First-principles data

Q: What does r2SCAN give for Zr₈Mg (space group I4/mmm)?
A: The rigidity modulus is 34 GPa and the modulus of elasticity is 89 GPa.

Task: estimate the r2SCAN result for Nb₃TiC₄ (space group Cmmm).
Answer: rigidity modulus 212 GPa and modulus of elasticity 515 GPa

Task: estimate the r²SCAN+rVV10 result for Y3SnTe2 (space group C2/c).
Answer: rigidity modulus 38 GPa and modulus of elasticity 94 GPa

Task: estimate the r2SCAN result for RuNi₂Sc₈ (space group C2/m).
Answer: rigidity modulus 28 GPa and modulus of elasticity 75 GPa

Q: What does r²SCAN+rVV10 give for Zn₅Zr₃ (space group P4/mmm)?
A: The rigidity modulus is 33 GPa and the modulus of elasticity is 90 GPa.

Task: estimate the r2SCAN result for Rh₃Mg₂Si (space group R3̄m).
Answer: rigidity modulus 68 GPa and modulus of elasticity 178 GPa

Task: estimate the r2SCAN result for Cr₄AlCuS₈ (space group F4̄3m).
Answer: rigidity modulus 48 GPa and modulus of elasticity 123 GPa

Task: estimate the r²SCAN+rVV10 result for Ge₃TeSe₂ (space group Cm).
Answer: rigidity modulus 25 GPa and modulus of elasticity 61 GPa

Q: What does r²SCAN+rVV10 give for Sc₂La₂O (space group P4/mmm)?
A: The rigidity modulus is 40 GPa and the modulus of elasticity is 99 GPa.

Q: What does r2SCAN give for Ti₄K₂O₉ (space group C2/m)?
A: The rigidity modulus is 38 GPa and the modulus of elasticity is 98 GPa.

Q: What does r2SCAN give for Ga₂NiCo (space group Fm3̄m)?
A: The rigidity modulus is 77 GPa and the modulus of elasticity is 202 GPa.

Task: estimate the r²SCAN+rVV10 result for Zr5CuSb3 (space group P63/mcm).
Answer: rigidity modulus 77 GPa and modulus of elasticity 192 GPa

Task: estimate the r2SCAN result for ScCu (space group Pnma).
Answer: rigidity modulus 30 GPa and modulus of elasticity 82 GPa

Task: estimate the r2SCAN result for SrRh2Ga3 (space group Cmcm).
Answer: rigidity modulus 45 GPa and modulus of elasticity 118 GPa

Q: What does r2SCAN give for ReTi₁₅Si₁₆ (space group Cm)?
A: The rigidity modulus is 103 GPa and the modulus of elasticity is 254 GPa.

Task: estimate the r²SCAN+D4 result for ThSmPo₆ (space group Amm2).
Answer: rigidity modulus 18 GPa and modulus of elasticity 47 GPa

Q: What does r²SCAN+rVV10 give for TlHP₂O₇ (space group P2₁/c)?
A: The rigidity modulus is 18 GPa and the modulus of elasticity is 45 GPa.

Task: estimate the r2SCAN result for L12-ordered Pt₃Co.
Answer: rigidity modulus 96 GPa and modulus of elasticity 255 GPa

Task: estimate the r2SCAN result for TiBe12 (space group I4/mmm).
Answer: rigidity modulus 145 GPa and modulus of elasticity 317 GPa
Experiment gives it a shear modulus of 128 GPa (D2b) and a Young's modulus of 282 GPa (D2b).

Task: estimate the r2SCAN result for IrBiBa₂O₆ (space group R3̄).
Answer: rigidity modulus 42 GPa and modulus of elasticity 115 GPa

Task: estimate the r2SCAN result for Cu16Fe7InSn8Se32 (space group I-42m).
Answer: rigidity modulus 24 GPa and modulus of elasticity 63 GPa

Q: What does r2SCAN give for ScTe (space group Fm3̄m)?
A: The rigidity modulus is 32 GPa and the modulus of elasticity is 83 GPa.

Task: estimate the r2SCAN result for V₂TiC₂ (space group R3̄m).
Answer: rigidity modulus 139 GPa and modulus of elasticity 349 GPa

Q: What does r²SCAN+rVV10 give for chalcopyrite AlCuTe₂?
A: The rigidity modulus is 27 GPa and the modulus of elasticity is 70 GPa.

Task: estimate the r2SCAN result for SnTiNi₂ (space group Fm3̄m).
Answer: rigidity modulus 47 GPa and modulus of elasticity 129 GPa

Q: What does r2SCAN give for V₂Ba₃O₃S₄ (space group P6₃)?
A: The rigidity modulus is 20 GPa and the modulus of elasticity is 52 GPa.

Task: estimate the r²SCAN+rVV10 result for HP-Bi₂O₃.
Answer: rigidity modulus 38 GPa and modulus of elasticity 91 GPa
Experiment gives Bi2O3 (β (tetragonal)) a Young's modulus of 90 GPa (490 nm film on fused quartz, (021) oriented, nanoindentation).

Task: estimate the r2SCAN result for Rh₂LiSb (space group Fm3̄m).
Answer: rigidity modulus 59 GPa and modulus of elasticity 158 GPa

Task: estimate the r²SCAN+rVV10 result for Ir₃OsLu₂ (space group P6₃/mmc).
Answer: rigidity modulus 93 GPa and modulus of elasticity 248 GPa

Q: What does r2SCAN give for BaRu2Ge2 (space group I4/mmm)?
A: The rigidity modulus is 50 GPa and the modulus of elasticity is 118 GPa.

Task: estimate the r2SCAN result for Ti₂SiC MAX phase.
Answer: rigidity modulus 129 GPa and modulus of elasticity 311 GPa

Task: estimate the r2SCAN result for Co₂Fe₃ (space group I4/mmm).
Answer: rigidity modulus 107 GPa and modulus of elasticity 272 GPa